compound & system & functional & remark & O 1s BE shift (initial state only) vs. mean O BE of the defect-free film [eV] & initial-state chemical shift of the O 1s XPS binding energy from the same atom's defect-free value [eV] \\
\hline
amorphous In-Ga-Zn-O (In:Ga:Zn = 3:1:2) & O atom (bonded to 3 In and 1 Zn; 3.05 Å from the defect) at an O vacancy (charge 0; the missing O was bonded to 2 In and 1 Ga; nearest metals In at 1.7 Å, In at 2.3 Å, Ga at 2.4 Å, Ga at 3.1 Å and Zn at 3.5 Å) & DFT-r2SCAN & not checked against measurements; a learned potential made the glass; it may ionize in a larger cell; with the core hole its sign may differ & 0.32 & 0.04 \\